With DD-RSH-CAM, we obtain for nickel at the silicon position in ordered Ge₀.₂₅Si₀.₇₅ (#115) (ordered alloy, 1c site with 4 Si nearest neighbors at an average distance of 2.36 Å) (remark: this charge state isn't settled) a distance from the Ni atom to its nearest neighbour, Si (charge +1) of 2.40 Å and a displacement of the Ni atom from the lattice site (charge +1) of 0.19 Å.